Calculated properties

Formula & Case & Method & Remark & Migration barrier of the pair of substitutional S and a vacancy on Cu sites (along [-101]) [eV] & Migration barrier of the pair of substitutional S and a vacancy on Cu sites (along [1-21]) [eV] \\
\hline
interfacial diffusion of S at the Cu(111)/α-quartz SiO$_{2}$(0001) coincidence interface with O termination & near-coincidence 4:1 cell, rotated through 0°, SiO$_{2}$ layer under 2.8% and 2.8% in-plane strain & GGA-PBEsol & the same calculation in r2SCAN missed its lab check; an idealized interface & 1.33 & 1.33 \\